{"compound": "monoclinic Ga4O7Sr", "space_group": "C2/c", "system": "temperature: 300", "method": "HSE06 hybrid DFT", "phonon thermal conductivity along c at 300 K from Boltzmann transport calculations with the HSE06 hybrid functional [W/mK]": 6.90}
{"compound": "monoclinic AuCuSe3", "space_group": "C2/c", "method": "r2SCAN meta-GGA", "G-modulus [GPa]": 9, "Young's modulus E [GPa]": 24}
{"compound": "Ba3In2O6", "space_group": "I4/mmm", "method": "HSE06, on the structure from r2SCAN", "electronic contribution to the relative permittivity at the HSE06 level": 3.94}
{"compound": "rhombohedral Ca3O9W2", "space_group": "R-3c", "method": "HSE06 hybrid DFT", "theoretical VBM–CBM gap [eV]": 4.2}
{"compound": "In3GaO6", "space_group": "R-3", "method": "r2SCAN meta-GGA", "ε∞ (r2SCAN)": 4.21}
{"compound": "Nb2Te", "space_group": "P4/nmm", "method": "vdW-DF3-opt2", "theoretical VBM–CBM gap [eV]": 0.0}
{"compound": "cubic Al3CuNb2", "space_group": "P4332", "system": "(211) facet", "method": "r2SCAN meta-GGA", "surface energy [J m-2]": 2.3}
{"compound": "LuCo3Be2", "space_group": "P6/mmm", "system": "(21-31) surface", "method": "r2SCAN meta-GGA", "surface energy [J m-2]": 2.4}